Calculated properties

At the r2SCAN level, tetragonal Co1 Fe3 Mn1 in P4/mmm shows a volume of 11.7 Å³/atom.

At the r2SCAN+rVV10 level, orthorhombic As2 Mn1 S4 in Ibam shows a computed least direct gap of 1.72 eV.

According to r2SCAN+U, cubic Ba2 Mn1 O6 Po1 in Fm-3m has a volume of 14.2 Å³/atom.

According to r2SCAN, orthorhombic O5 V2 in Cmcm has an electronic permittivity by r2SCAN of 4.10. As measured, O5 V2 (Pmmn) has an electronic permittivity of 4.

According to r2SCAN, orthorhombic In1 Ir1 La1 in Pnma has a bulk modulus of 102 GPa.

At the r2SCAN level, tetragonal O4 Tc1 V1 in I4_1md shows a largest atomic moment of 1.50 μB, a magnetisation of 0.00 T and a lead of parallel spins over the best other order of -10 meV per magnetic atom.

At the diffusion Monte Carlo on cohesion (with LDA's fixed nodes) level, CaAlSiH in P3m1 shows a cohesive energy by diffusion Monte Carlo of 3.46 eV per atom.

At the r2SCAN level, orthorhombic Hf1 P1 Rh1 in Pnma shows a density of 11.57 g/cm³, an energy above competing phases of -164 meV/atom, a cohesive energy of 6.38 eV/atom and a states at Fermi level of 0.07 per eV per atom.

According to r2SCAN+rVV10, Li2CdZnP2 in P3m1 has a density of 4.20 g/cm³, an energy above competing phases of 70 meV/atom and a cohesive energy of 2.75 eV/atom.

At the r2SCAN+U+V (U and V by linear response) level, triclinic F6 Ru1 V1 in P-1 (element: V) shows a largest moment of an atom by r2SCAN+U+V of 1.54 μB.

At the HSE06 level, Ba2Pb(BO3)2 in C2/m shows a computed band gap of 3.75 eV.

At the PBE level, monoclinic Fe2 I4 Se1 in C2 shows a volume of 44.4 Å³/atom.

According to HSE06, rhombohedral Cs3 I1 O3 Te1 in R3m has a computed least direct gap of 4.85 eV.

At the r2SCAN level, cubic Co1 H6 Hf1 in F-43m shows a volume of 7.3 Å³/atom.

According to r2SCAN, hexagonal K1 P1 Zn1 in P6_3/mmc has an electronic permittivity by r2SCAN of 6.84.

According to r2SCAN+rVV10, monoclinic S6 Ti2 Zr1 in C2/m has a net magnetic moment of 0.00 μB/atom.